Calculated properties

Within DD-RSH-CAM, Cl2Ti (No. 42) ((010)-plane biaxial strain: +1%, cell clamped out of plane) is found to have a calculated minimum direct band gap of 1.451 eV.
Within r2SCAN+rVV10, Ca2Mo2NO5 (No. 123) is found to have a formation energy from the elements of -2.36 eV atom⁻¹.
CuMn3Pt4 (No. 123) was studied in LDA (remark: not the ground state; doubtful: it includes the strain energy of another functional's geometry), where its formation energy from the elements equals -0.05 eV atom⁻¹.
Within optB88-vdW, Br4GePb (No. 12) is found to have a direction-averaged hole mass m_h (harmonic mean) of 1.088 m0.
BiCoO3 (No. 221) was studied in AM05 (remark: doubtful), where its mean atomic volume equals 10.7 Å³/atom.
BeSe7TeZn7 (No. 156) was studied in PET-OMAD-S (machine-learned potential) (remark: without LO-TO splitting), where its highest-frequency Γ mode without LO–TO splitting equals 510 cm^-1.
Within r2SCAN+D3(BJ), NbV3Se6Te2 (P3m1) (on the lattice of NbZr3Se6Te2) is found to have a mean nearest-neighbour distance of 2.632 angstrom and a ⟨d_NN⟩ (V site, 6-fold coordination) of 2.643 angstrom.
PdSn4 (No. 68) (uniaxially strained by +2% along [100]) was studied in PBEsol (remark: doubtful), where its density of states N(E) averaged over approximately E_F ± 0.2 eV equals 0.410 states/eV per atom.
Within TM, MoMnFeZn (F-43m) (on the lattice of MoMnFeAl) is found to have a magnetic moment of 0.23 μB/atom.
Within MACE-MPA-0 (machine-learned potential), CuFe2Sc3 (No. 123) is found to have a bulk modulus B of 98 GPa.
AlBr2I (No. 12) was studied in vdW-DF, where its mean atomic volume equals 32.7 Å³/atom.
Within rev-vdW-DF2, Ba5Ga5Sn (No. 187) ((0001)-plane biaxial strain: +3.6%, cell clamped out of plane) is found to have a density of states N(E) averaged over approximately E_F ± 0.4 eV of 0.446 states/eV per atom.